DFT results

Crystal & Space group & Method & Result \\
\hline
BaNiZn2 & Cmcm & DFT-r2SCAN & real part ε$_{1}$ of the complex permittivity for 633 nm light -6.6; Im(ε) at 633 nm 13 \\
Zr$_{3}$NiPt$_{2}$Ga$_{2}$Al & Amm2 & DFT-r2SCAN & ⟨V$_{Bader}$⟩(Zr) 13.6 Å^3; ⟨V$_{Bader}$⟩(Ni) 18.6 Å^3; ⟨V$_{Bader}$⟩(Pt) 26.0 Å^3; ⟨V$_{Bader}$⟩(Ga) 16.2 Å^3; ⟨V$_{Bader}$⟩(Al) 9.1 Å^3 \\